DFT results

monoclinic hafnium oxide (P21/c), F-S pair (F(O)–S(O)), charge 0, spin 1/2, on the O site with 3 Hf at a mean 2.08 Å and the O site with 3 Hf at a mean 2.08 Å, about C1 symmetry, nucleus: Hf with 6 O at 2.03 to 2.32 Å and 1 S at 2.40 Å, 4.45 Å from the atom with the most spin; r²SCAN on HSE06 geometries (remark: this charge is never the stable one); N↑ − N↓ in the atom's Voronoi cell: 0.006 electrons